the hcp Ru(0001) / 1 atomic plane of bcc Ta(110) / hcp Ru(0001) junction, listed from the bottom up, matched at 11:9:11 surface cells, strained by up to 0.1%, each crystal's close-packed rows turned from the last one's by 5° then 5° by r2SCAN + Landauer transport (remark: this method missed its lab check on sharp joins of pure metals; an idealized interface) => specific resistance 0.738 fΩ m², mean electron reflection probability 55.5 %, Landauer conductance per area 0.7516 ×10¹⁵ S/m²
Ru(0001)/HfSi(010) contact with hcp Ru below and FeB-type HfSi above, sequence from the lowest layer up, 12:2 near-coincidence of surface cells, strains within 1.7%, 1° rotation between one crystal's close-packed rows and the next's by PBEsol with spin–orbit coupling + Landauer transport (remark: the same calculation in r2SCAN missed its lab check on sharp joins of pure metals; an idealized interface; may not be converged; sensitive to the cell, as the crystal has few channels) => specific resistance 7.72 fΩ m², mean electron reflection probability (incident from the lower Ru) 94.5 %, mean electron reflection probability (incident from the upper HfSi) 48.5 %, Landauer conductance per area 0.09263 ×10¹⁵ S/m²